Simulation summary

* Cu4Ga3AlSe8 (space group P1, triclinic): r2SCAN largest shear thickness coupling k2 0.0 %, largest clamped film e31f 0.02 C/m², largest harvesting figure 0.01 GPa
* Na6Pb3P4S16 (space group R3m, rhombohedral): r2SCAN largest shear thickness coupling k2 2.5 %, largest clamped film e31f 0.32 C/m², largest harvesting figure 0.82 GPa
* ZnIn2SnO6 (space group R3, rhombohedral): r2SCAN largest shear thickness coupling k2 1.9 %, largest clamped film e31f 0.44 C/m², largest harvesting figure 1.8 GPa
* Sr3Al3Ge2SbO14 (space group P321, trigonal): r2SCAN largest shear thickness coupling k2 4.5 %, largest clamped film e31f 0.61 C/m², largest harvesting figure 4.3 GPa
* elemental silicon clathrate VIII: r2SCAN largest shear thickness coupling k2 0.0 %, largest clamped film e31f 0.00 C/m², largest harvesting figure 0 GPa
* SrPtIrO6 (space group P312, trigonal): r2SCAN and HSE06 largest shear thickness coupling k2 0.9 %, largest clamped film e31f 0.34 C/m², largest harvesting figure 0.91 GPa
* zinc blende beryllium monosulfide (space group F-43m, cubic): r2SCAN largest shear thickness coupling k2 1.0 %, largest clamped film e31f 0.24 C/m², largest harvesting figure 0.9 GPa
* SrCaZnN2 (space group I4mm): r2SCAN largest shear thickness coupling k2 1.3 %, largest clamped film e31f 0.49 C/m², largest harvesting figure 1.8 GPa
* Au3TaTe4 (space group P-43m, cubic): r2SCAN+rVV10 and r2SCAN largest shear thickness coupling k2 1.5 %, largest clamped film e31f 0.18 C/m², largest harvesting figure 0.34 GPa
* MgHg2Se2S (space group Cmc2_1, orthorhombic): r2SCAN+rVV10 and r2SCAN largest shear thickness coupling k2 5.6 %, largest clamped film e31f 0.50 C/m², largest harvesting figure 2.0 GPa
* CoCr2Se3S (space group Cm, monoclinic): r2SCAN and HSE06 largest shear thickness coupling k2 0.1 %, largest clamped film e31f 0.12 C/m², largest harvesting figure 0.1 GPa
* ordered Mg0.125Cd0.875Te (space group F-43m, cubic): r2SCAN+rVV10 and r2SCAN largest shear thickness coupling k2 0.6 %, largest clamped film e31f 0.11 C/m², largest harvesting figure 0.1 GPa